Calculations on W replacing Ti in Hf₂Nb₂TiC₅ in R3m, rhombohedral (1 in 4) with DFT (r2SCAN) yield a density of states within about 0.4 eV of the Fermi level of 0.278 states/eV per atom. With SCAN+rVV10, we obtain for Fe replacing Sn in Sn₂Si₃C₂Ge₃ in C2, monoclinic (1 in 6) a net spin moment of the cell of 2 μB and a largest spin moment on one atom of 2.531 μB. With PET-MAD-S 1.6 (machine-learned potential), we obtain for Hf₄RuRh₃ in I4/mmm, tetragonal a shear modulus (Hill average) of 37.58 GPa, a Young's modulus (Hill average) of 104.3 GPa, an elastic constant C11 of 210.8 GPa, an elastic constant C12 of 123.9 GPa, an elastic constant C13 of 137.0 GPa and an elastic constant C33 of 178.3 GPa. Calculations on SrAg₂S₂ in P3̄m1, trigonal with hybrid DFT (HSE06) yield a lattice constant a of 4.299 Å, a lattice constant c of 7.011 Å, a density of 5.439 g/cm³, a mean distance to the nearest neighbour of 2.725 Å and a shortest distance between two atoms of 2.657 Å. With r2SCAN+rVV10, we obtain for a neutral native Bi interstitial in Ca₂BiAs in P4/mmm, tetragonal (32-atom cell, from the pure elements) (remark: doubtful) a defect formation energy of 2.39 eV. With BEEF-vdW, we obtain for the (0 1 0) face of MnFe₂Ni₃ in Amm2, orthorhombic (3.4 Å film) (remark: doubtful: it includes the strain energy of another functional's geometry) a surface energy of 1.99 J/m². With SevenNet-0 (machine-learned potential), we obtain for a neutral Sc vacancy (site 2 of 2) in La3ScO6 in R-3 (40-atom cell, from the pure elements) a defect formation energy of 12.92 eV. Calculations on K₅Na₃O₄ in Imm2, orthorhombic with DFT (r2SCAN) (remark: doubtful) yield a hole mass (harmonic mean over directions) of 5.151 m_e. Calculations on Pd substituting for Ir in Sc4Ir2In in R-3m (1 in 8) with DFT (PBEsol) yield a density of states within about 0.4 eV of the Fermi level of 0.627 states/eV per atom. Calculations on Ga substituting for Sn (site 1 of 2) in Ca2Sn3O8 in C2/m (1 in 6) with hybrid DFT (HSE06) yield a theoretical widest gap near the Fermi level of 3.425 eV, a theoretical gap between filled and empty levels of 0.420 eV, a net spin moment of the cell of 1 μB and a largest spin moment on one atom of 0.234 μB. Calculations on the (0 0 1) face of BaMgS₂ in Pnma, orthorhombic (6.9 Å film) with hybrid DFT (HSE06) yield an electron affinity of 3.22 eV. With r2SCAN+D3(BJ), we obtain for Hf₂ZrTaSe₈ in Pm, monoclinic a density of states within about 0.4 eV of the Fermi level of 0.286 states/eV per atom. With r2SCAN+SOC, we obtain for Nb₂VW in Fm3̄m, cubic a volume of 16.3 Å³ per atom. Calculations on the (1 0 0) face of W₂B₃ in Imm2, orthorhombic (12.1 Å film) with hybrid DFT (HSE06) yield a theoretical band gap of 0.00 eV. Calculations on a neutral vacancy on the In sublattice (site 3 of 3) in Sc₂RhIn₈ in P4/mmm, tetragonal (33-atom cell, from the pure elements) with DFT (r2SCAN) (remark: doubtful: it includes the strain energy of another functional's geometry) yield a defect formation energy of 1.09 eV. With DFT (PBEsol), we obtain for Ag₂Al₃ in C2/m, monoclinic a theoretical band gap of 0.00 eV. With DFT (r2SCAN), we obtain for Cl replacing O in a sheet of TeO₃ (1 in 24) (remark: doubtful) a net spin moment of the cell of 0.500 μB and a largest spin moment on one atom of 0.065 μB. Calculations on a neutral vacancy on the Nb sublattice (next to 4 Nb and 4 W) in Nb₃WMo₂ in Cmmm, orthorhombic (24-atom cell, from the pure elements) with hybrid DFT (HSE06) (remark: doubtful: it includes the strain energy of another functional's geometry) yield a defect formation energy of 4.20 eV. Calculations on Ti₅Pd₃ in P4/mmm, tetragonal with DFT (PBEsol) yield an energy of formation of -0.47 eV per atom. Calculations on a (100)-oriented slab of Pd₂Au₆Al (about 14 Å thick (on the ordered crystal's own axes), with Pt for the outermost Au) with AM05 yield a theoretical band gap of 0.00 eV. Calculations on a neutral Ti-on-In antisite (site 1 of 2) in CaIn2TiO6 in R3 (40-atom cell, from the pure elements) with MACE-MPA-0 (machine-learned potential) yield a defect formation energy of -4.40 eV. With PBEsol+DMFT, we obtain for the (1 1 0) face of TiNbVSn in F4̄3m, cubic (6.8 Å film) a largest lasting moment of a d shell in the paramagnet of 1.593 μB, a largest instantaneous moment of a d shell of 2.478 μB and a mass enhancement of the quasiparticles of 1.940. With hybrid DFT (HSE06), we obtain for the (1 0 0) face of YNi₂Al₂ in I4/mmm, tetragonal (4.0 Å film) a theoretical band gap of 0.00 eV. Calculations on Zr₂InAl in P4/mmm, tetragonal with DFT-LDA (remark: doubtful: it includes the strain energy of another functional's geometry) yield an energy of formation of -0.44 eV per atom. Calculations on the (100) surface of Li2HgHF6 in C2/m (11.2 Å film) with HSE03+SOC (remark: doubtful: the gap is so narrow that the bands may be crossed or inverted) yield a theoretical band gap of 0.05 eV. Calculations on FeIrB in Fdd2, orthorhombic with hybrid DFT (HSE06) yield a density of states within about 0.4 eV of the Fermi level of 0.245 states/eV per atom, a spin polarisation near the Fermi level of -43.80 % and a largest spin moment on one atom of 3.206 μB. Calculations on F substituting for O (3-fold site) in LiAlSi2O6 in C222 (1 in 18) with DFT (PBEsol) yield a substitution energy of 3.23 eV. With DFT-LDA, we obtain for Sb replacing Te (site 5 of 6) in Mg₃CdZn₂Te₆ in P1, triclinic (1 in 24) (remark: doubtful) a net spin moment of the cell of 0.488 μB and a largest spin moment on one atom of 0.198 μB. With SCAN+rVV10, we obtain for a 2D form of PtSSe in Cm, monoclinic (1 layer) a theoretical band gap of 1.88 eV. With hybrid DFT (HSE06), we obtain for the (1 0 1) face of Ag₂HgBr₄ in I4̄2m, tetragonal (5.4 Å film) an electron affinity of 4.03 eV. With DFT (r2SCAN), we obtain for Sb replacing Ni in Ni₂B in I4/mcm, tetragonal (1 in 16) a substitution energy of 2.73 eV. With DFT (r2SCAN), we obtain for Ca₂CuAu in Cmmm, orthorhombic a bulk modulus of 48 GPa.